Simulation summary

1. Rb2Zn3O4 [C2/c], temperature: 300, mass of: Rb, mass: 250.0: Boltzmann equation in r2SCAN, with Rb's mass set to 250 coherence fraction κ_C/(κ_P + κ_C) at 300 K from r2SCAN BTE calculations with one element's mass modified 12.27 %, Γ_4ph/Γ_total of heat-carrying phonons at 300 K (r2SCAN, BTE, mass of one element changed) 8.6 %, κ-weighted median phonon MFP at 300 K with mass substitution on one element (Boltzmann transport, r2SCAN meta-GGA) 20.7 nm, BTE-calculated LTC along the a axis at 300 K using r2SCAN with one element assigned a different mass 1.69 W m-1 K-1, r2SCAN lattice thermal conductivity κ_lat in the b direction at 300 K from the Boltzmann transport equation with one element's mass altered 1.64 W m-1 K-1, lattice thermal conductivity along the c axis at 300 K (BTE, r2SCAN, one element's mass modified) 2.42 W m-1 K-1